{"compound": "Al2 O4 Sr1", "space_group": "Ama2, No. 40", "system": "electrons", "method": "HSE06 + spin-orbit coupling", "absolute Seebeck coefficient S(T = 600 K) at doping level N = 1e+18 cm⁻³ [uV/K]": -480, "absolute Seebeck coefficient S(T = 600 K) at doping level N = 1e+19 cm⁻³ [uV/K]": -285, "absolute Seebeck coefficient S(T = 600 K) at doping level N = 1e+20 cm⁻³ [uV/K]": -114}